The reaction C2H5S* → C2H4 + SH* at a full inhibitor layer of ethanethiol (bound by EtSH → C2H5S* + ½ H2; 5.9 per nm²) on bare (110) face of molybdenum (A = 1.54 nm² per cell) was studied in optB88-vdW//r2SCAN+rVV10 (remark: r2SCAN+rVV10 missed its lab check on layers' densities and losses), where its energy barrier equals 1.32 eV, its ΔE_rxn (adsorbed products) equals 1.04 eV, its overall reaction energy to the desorbed, non-interacting products equals 1.38 eV and its E_des of the gaseous product equals 0.33 eV. Within r2SCAN+rVV10, the reaction imidazole → N2C3H3* + H* (by N-H scission) on bare (110) face of tungsten (A = 1.13 nm² per cell) (remark: this method missed its lab check on barriers) is found to have an energy barrier with respect to the adsorbed state of 1.06 eV and a transition-state level, with the zero of energy at the separated reactants of -1.78 eV. Within ωB97M-V//r2SCAN+rVV10, the etch step (*Si)2(*SiCl)GeCl + HCl(g) → (*Si)(*SiCl)GeCl2 + *SiH (HCl breaking the Ge-Si back bond; Ge in place of the reacting Si atom) on mono-Cl-terminated Si(100)-(2×1) (one Cl bonded to each dimer atom) (surface area of 1.18 nm² per cell) (remark: r2SCAN+rVV10 missed its lab check on barriers; a lower path may exist) is found to have a reaction barrier with respect to the adsorbed reactant of 1.90 eV, a relative energy of the transition state, with the separated reactants as zero of 1.73 eV, a barrier height for the reverse reaction of 1.36 eV and an effective barrier, defined as the largest rise from any state to a later state of 1.90 eV. Within r2SCAN+rVV10, the reaction Mg-O + H2O → Mg-OH + H-O of one molecule with one Mg-O bond in MgAl2O4 glass (one representative site: d(Mg–O) = 2.08 Å, attacked Mg neighbors 5 O, leaving O neighbors 1 Al + 3 Mg, ∠Mg–O–X = 89°, 109°, 128° from this bond) (remark: barely checked against measurements; a learned potential made the glass; other bonds change too; probably about 0.2 eV too low, to judge by coupled cluster on molecules; the search is unsure in glasses with a metal; includes the molecule's move from another atom, where it may react more easily) is found to have an activation energy E_a from the lowest-energy pre-reaction state at the bond of 0.84 eV. Within r2SCAN+rVV10, the reaction O-H* + SiH2(NHtBu)2 → O-SiH2(NHtBu)* + tBuNH2 (first ligand exchange) on amorphous SiO2 with 4.1 OH per nm² (1.45 nm² cell) (remark: this method missed its lab check on barriers; one patch of a glass that a learned potential made) is found to have an activation energy with respect to the adsorbed reactant of 0.38 eV, a ΔE‡ measured from the infinitely separated reactants of -0.85 eV, a barrier for the back reaction of the adsorbed products of 0.59 eV and an overall activation energy, largest rise from any state to a later one, with desorption included of 0.54 eV. The etch step *AlF + HF(g) → *AlF-F + H (on 1 O) (HF splitting its H-F bond) on amorphous Al2O3 with 7.2 F per nm² (at a site with one Al that starts bonded to F at 1.78, O at 1.80, O at 1.88, O at 1.88 and O at 1.88 Å, 1.11 nm² cell) was studied in rev-vdW-DF2//r2SCAN+rVV10 (remark: not checked against measurements; a lower path may exist; a surface atom is also pulled from its site; one patch of a glass that a learned potential made; one site of one small amorphous model; the surface is metastable, as it has a lower form), where its reaction barrier measured from the adsorbed initial state equals 0.42 eV, its transition-state energy minus the sum of the isolated reactant energies equals -0.50 eV and its backward barrier equals 0.85 eV. Within rev-vdW-DF2//r2SCAN+rVV10, the reaction CH3* + H* → CH4(g) (recombinative desorption) at two neighbouring top atoms (Ge-CH3 and Ge-H) on Ge(111) surface with all other surface sites capped by H (A = 1.25 nm² per surface cell) (remark: r2SCAN+rVV10 missed its lab check on barriers) is found to have an energy barrier of 2.30 eV and a barrier for the back reaction of the adsorbed products of 1.57 eV. Within optB88-vdW//r2SCAN+rVV10, the reaction O-[C4H12NSi]* + MoCl5 → O-MoCl4* + [C4H12NSi]Cl* at a full inhibitor layer of bis(dimethylamino)dimethylsilane (bound by SiMe2(NMe2)2 + H* → SiC4H12N* + C2H7N; 2.0 per nm²) on a-TiO2 with an OH site density of 4.1 sites/nm² (A = 1.46 nm² per cell) (remark: not checked against measurements; one patch of a glass that a learned potential made; the adsorbed precursor is ionized, so this holds only at about one per cell) is found to have an energy barrier with respect to the adsorbed state of 1.08 eV. The reaction N-H* + Hf(MeCp)2Me(OMe) → N-Hf(MeCp)2(OMe)* + CH4 (Hf(MeCp)2Me(OMe) = methoxo(methyl)bis(methylcyclopentadienyl)hafnium) on AlN(0001) with 0.75 ML NH2 + 0.25 ML NH3 on the surface Al atoms (A = 1.00 nm² per cell) was studied in optB88-vdW//r2SCAN+rVV10 (remark: r2SCAN+rVV10 missed its lab check on barriers; an approximate top, which may be no true saddle; the polar slab has an unscreened field; the saddle may be that of another motion), where its energy barrier with respect to the adsorbed state equals 2.15 eV and its transition-state level, with the zero of energy at the separated reactants equals 1.11 eV. Within HSE06-D3(BJ)//r2SCAN+rVV10, the reaction C6H12BO3* + H* → C6H13BO3 at a full inhibitor layer of pinacolborane (bound by HBpin + H* → BC6H12O2* + H2; 3.3 per nm²) on a-HfO2 with an OH site density of 6.7 sites/nm² (A = 1.19 nm² per cell) (remark: r2SCAN+rVV10 missed its lab check on layers' densities and losses; one patch of a glass that a learned potential made) is found to have an energy barrier of 1.19 eV, a ΔE_rxn (adsorbed products) of 0.81 eV, an overall reaction energy to the desorbed, non-interacting products of 2.16 eV and an E_des of the gaseous product of 1.35 eV. The reaction AsH2C(CH3)3(g) → AsHC(CH3)3* + H* (dissociative adsorption; AsHC(CH3)3 goes to the Si atom and H to the Ge atom) at neighbouring atoms of two dimers in one row (bare Si and bare Ge) on bare Si(001)-2×1 surface (A = 2.36 nm² per surface cell) was studied in r2SCAN+rVV10 (remark: this method missed its lab check on barriers; a state with two lone dangling bonds may have a lower, spin-polarized form), where its activation energy with respect to the adsorbed reactant equals 0.43 eV, its ΔE‡ measured from the infinitely separated reactants equals -1.03 eV and its reverse activation barrier E_a(rev) equals 1.00 eV. Within r2SCAN+rVV10, the reaction MoCp2H2 → MoH(C5H5)2* + H* (MoCp2H2 = bis(cyclopentadienyl)dihydridomolybdenum) on a-MoO3 surface (4.1 OH nm⁻²) representing the native oxide of molybdenum (A = 1.46 nm² per cell) (remark: this method missed its lab check on barriers; one patch of a glass that a learned potential made; the path was followed in a higher electronic state) is found to have an energy barrier with respect to the adsorbed state of 1.35 eV and a transition-state level, with the zero of energy at the separated reactants of -0.76 eV. Within RPBE//r2SCAN+rVV10, the ligand transfer F* + SiCl4 → Cl* + SiFCl3, which hands Cl to a top Al atom (originally bonded to 5 F) on glassy AlF3 (surface area of 1.39 nm² per cell) (remark: r2SCAN+rVV10 missed its lab check on barriers; a higher saddle may lie on the way; one site of one small amorphous model; the barrier may be largely the molecule's release from another site) is found to have a reaction barrier with respect to the adsorbed reactant of 0.96 eV, a relative energy of the transition state, with the separated reactants as zero of 1.14 eV, an E_TS − E_products(ads) of 1.03 eV and an overall energy barrier, desorption included (largest energy rise from any state to any later state) of 1.14 eV. Within rev-vdW-DF2//r2SCAN+rVV10, the reaction N-H* + Hf(NMe2)4 → N-Hf(NMe2)3* + HNMe2 (Hf(NMe2)4 = tetrakis(dimethylamido)hafnium) on TiN(111):NH (one NH in each N site of the next layer to grow) (A = 0.93 nm² per cell) (remark: r2SCAN+rVV10 missed its lab check on barriers; crowded by its periodic images) is found to have an energy barrier with respect to the adsorbed state of 0.80 eV and a transition-state level, with the zero of energy at the separated reactants of 0.02 eV. Within r2SCAN+rVV10, the reaction NH2* + nPrCOOH → C4H7O2* + NH3 (nPrCOOH = butanoic acid) on amorphous Si3N4 film surface with NH2 and NH site densities of 4.3 and 4.3 nm⁻², respectively (A = 1.16 nm² per cell) (remark: this method missed its lab check on barriers; its edge-sharing tetrahedra may be unusually reactive; one patch of a glass that a learned potential made; the slab has a lower form) is found to have an energy barrier with respect to the adsorbed state of 0.89 eV and a transition-state level, with the zero of energy at the separated reactants of -0.23 eV. The reaction [C5H4N]* + MoO2Cl2 → Cl* + [C5H4N]MoO2Cl* at a full inhibitor layer of pyridine (bound by pyridine → C5H4N* + ½ H2; 4.7 per nm²) on bare (111) face of copper (A = 1.48 nm² per cell) was studied in optB88-vdW//r2SCAN+rVV10 (remark: not checked against measurements; from a constrained structure, not a true saddle; the adsorbed precursor is ionized, so this holds only at about one per cell), where its energy barrier with respect to the adsorbed state equals 1.81 eV. Within optB88-vdW//r2SCAN+rVV10, the reaction O-H* + WF6 → O-WF5* + HF on disordered RuO2 layer on Ru(0001), with 3.8 OH per nm² (a model of ruthenium's native oxide) (1.57 nm² cell) (remark: r2SCAN+rVV10 missed its lab check on barriers; a lower path may exist; includes a rearrangement of the surface; its electronic state is in doubt; one patch of a glass that a learned potential made) is found to have an energy barrier with respect to the adsorbed state of 0.83 eV. The reaction GeH4(g) + Cl* → H* + GeH3Cl(g) (exchange with a surface group; the two bonds swap partners) at a surface Sn atom next to Ge on chlorine-covered germanium (001) 2×1 surface (A = 2.56 nm² per surface cell) was studied in HSE06-D3(BJ)//r2SCAN+rVV10 (remark: not checked against measurements), where its activation energy with respect to the adsorbed reactant equals 1.31 eV, its ΔE‡ measured from the infinitely separated reactants equals 1.08 eV, its barrier for the back reaction of the adsorbed products equals 1.16 eV and its overall activation energy, largest rise from any state to a later one, with desorption included equals 1.31 eV. Within r2SCAN+rVV10, the reaction Mo(NtBu)2(NMe2)2 → Mo(NtBu)2(NMe2)* + NMe2* (Mo(NtBu)2(NMe2)2 = bis(tert-butylimido)bis(dimethylamido)molybdenum) on bare (0001) face of ruthenium (A = 1.57 nm² per cell) (remark: this method missed its lab check on barriers; a higher saddle may lie on the way; the saddle covers only part of the step; the saddle may be that of another motion) is found to have an energy barrier with respect to the adsorbed state of 0.02 eV, a transition-state level, with the zero of energy at the separated reactants of -4.18 eV and a greatest barrier out of a local minimum on the reaction path of 0.13 eV. The etch step CHF3(g) → CF2 (near the surface, with no covalent bond to it) + F (on 1 Ga) + H (on 1 N) (CHF3 breaking its C-F bond) on bare GaN(10-10) slab (simulation cell of 0.99 nm²) was studied in r2SCAN+rVV10 (remark: not checked against measurements), where its reaction barrier measured from the adsorbed initial state equals 0.69 eV, its transition-state energy minus the sum of the isolated reactant energies equals 0.09 eV, its backward barrier equals 0.26 eV and its overall E_a (max. rise from any state to a later state) equals 0.69 eV. The reaction Ti(NMe2)4 → Ti(NMe2)3* + NMe2* (Ti(NMe2)4 = tetrakis(dimethylamido)titanium) on bare (0001) face of cobalt (A = 0.84 nm² per cell) was studied in rev-vdW-DF2//r2SCAN+rVV10 (remark: r2SCAN+rVV10 missed its lab check on barriers; crowded by its periodic images; the saddle may be that of another motion), where its energy barrier with respect to the adsorbed state equals 0.50 eV and its transition-state level, with the zero of energy at the separated reactants equals -1.29 eV.